formula & system & theory & remark & log10 of the reaction probability per collision from the gas (300 °C, if the layer doesn't block it) \\
\hline
dissociation of adsorbed HCHO into adsorbed CH2 and O on PF3-precovered Ir(111) (2.9 PF3 per nm²) & lateral cell area: 1.03 nm² & harmonic transition-state theory on r2SCAN+rVV10//rev-vdW-DF2 & the same calculation in rev-vdW-DF2 missed its lab check on clean surfaces' barriers; any barrier to entering the layer is left out & -2.5 \\
reaction Rh(acac)(cod)* → Rh(CH3C(O)CHC(CH2)O)(cod)* + H* on Rh(211) precovered with 7.3 CO per nm² & 1.78 nm² cell, acac: acetylacetonate, cod: 1,5-cyclooctadiene & harmonic transition-state theory on RPBE//rev-vdW-DF2 & the barrier may be too high, as the path starts above the reactants' lowest state; may be too fast, as any rise to the separated fragments isn't counted & -38.0 \\
dissociation of adsorbed Si2H6 into adsorbed SiH3SiH2 and H on the I-covered, Si-terminated NbSi2(10-12) surface (5.2 I nm⁻²) & lateral cell area: 1.53 nm² & harmonic transition-state theory on RPBE//rev-vdW-DF2 & the layer rearranges into a higher form than its reference, and a lower one may exist; any barrier to entering the layer is left out; no saddle, as the path falls straight to the products & -8.7 \\
(CH3)3CNH2* → CH3C(CH2)(CH3)NH2* + H* on Mo(110), 1.1 C6H5CH3 per nm² precoverage & lateral cell area: 1.75 nm² & harmonic transition-state theory on optB88-vdW//rev-vdW-DF2 & the same calculation in rev-vdW-DF2 missed its lab check on clean surfaces' barriers; any barrier to entering the layer is left out; may be too fast, as any rise to the separated fragments isn't counted & -0.1 \\